Computed values

formula  symmetry  case  functional  result
zirconium tetrabromide  P2/c  biaxially strained by +3% in the (001) plane  r²SCAN+D3(BJ)  longest Br bond length in the first coordination shell 2.835 Å; relative change in the (001) interplanar spacing -1.269 %
ordered BeI$_{1.25}$Br$_{0.75}$  P1  -  r²SCAN+D3(BJ)  longest Br bond length in the first coordination shell 2.195 Å
ordered CsNbI$_{1.5}$Br$_{1.5}$  Amm2  -  DFT (LDA)  longest Br bond length in the first coordination shell 2.741 Å
In2PBr  Pmn21  +1.5% uniaxial strain along [100]  PBE+D3(BJ)  longest Br bond length in the first coordination shell 2.767 Å; mean transverse strain ε$_{trans}$ -0.432 %